First-principles data

[transition-state theory on rev-vdW-DF2//r2SCAN+rVV10] bare Mo(110) surface, reaction Mo(NMe2)4 → C8H23MoN4* + H* (by C-H scission; Mo(NMe2)4 = tetrakis(dimethylamido)molybdenum) at a full inhibitor layer of bis(dimethylamino)dimethylsilane (bound by SiMe2(NMe2)2 → SiC6H17N2* + ½ H2; 2.0 per nm²), 1.54 nm² cell, gas at 10 Pa (remark: not checked against measurements; the inhibitors move aside, over an unknown barrier; with estimated vibrations): log10 of the reaction probability per collision (250 °C) = -20.7
[transition-state theory on r2SCAN+rVV10] bare TiN(100) slab, reaction [C2H5O]* + MoO2Cl2 → Cl* + [C2H5O]MoO2Cl at a full inhibitor layer of ethanol (bound by EtOH → C2H5O* + ½ H2; 6.7 per nm²), less one molecule per cell,, 1.78 nm² cell, gas at 10 Pa (remark: not checked against measurements; no saddle was found; the products lie above the transition state; with estimated vibrations): log10 of the reaction probability per collision (400 °C) = -0.3
[transition-state theory on rev-vdW-DF2//r2SCAN+rVV10] OH-terminated amorphous SiO2 (4.1 OH nm⁻²), reaction O-H* + Ru(EtCp)(NC4H4) → O-Ru(EtCp)* + pyrrole (Ru(EtCp)(NC4H4) = (ethylcyclopentadienyl)(pyrrolyl)ruthenium) at a full inhibitor layer of bis(dimethylamino)dimethylsilane (bound by SiMe2(NMe2)2 + H* → SiC4H12N* + C2H7N; 2.1 per nm²), 1.45 nm² cell, gas at 10 Pa (remark: not checked against measurements; no saddle was found; one patch of a glass that a learned potential made; the products lie above the transition state; the slab has a lower form; with estimated vibrations): log10 of the reaction probability per collision (250 °C) = -13.4
[transition-state theory on r2SCAN+rVV10] OH-terminated amorphous Al2O3 (7.2 OH nm⁻²), reaction O-H* + Ru(EtCp)2 → O-Ru(EtCp)* + EtCpH (Ru(EtCp)2 = bis(ethylcyclopentadienyl)ruthenium) at a full inhibitor layer of ethanol (bound by EtOH + OH* → C2H5O* + H2O; 5.4 per nm²), less one molecule per cell,, 1.11 nm² cell, gas at 10 Pa (remark: not checked against measurements; no saddle was found; one patch of a glass that a learned potential made; the products lie above the transition state; the slab has a lower form; with estimated vibrations): log10 of the reaction probability per collision (250 °C) = -22.4
[transition-state theory on r2SCAN+rVV10] bare W(110), reaction [C4H10N]* + MoCl5 → Cl* + [C4H10N]MoCl4 at a full inhibitor layer of butylamine (bound by BuNH2 → C4H10N* + ½ H2; 6.1 per nm²), 1.48 nm² cell, gas at 10 Pa (remark: not checked against measurements; each molecule is taken to wait as the bound ion; from a constrained structure, not a true saddle; the top may be a constrained point on the way into the layer; with estimated vibrations): log10 of the reaction probability per collision (400 °C) = -5.9
[transition-state theory on r2SCAN+rVV10] bare Ru(0001) surface, reaction RuO4 → RuO3* + O* at a full inhibitor layer of C6H6 (bound by C6H6 → C6H6*; 2.5 per nm²), 1.57 nm² cell, gas at 10 Pa (remark: not checked against measurements; an upper limit; the inhibitors move aside, over an unknown barrier; with estimated vibrations): log10 of the reaction probability per collision (250 °C) = 0.0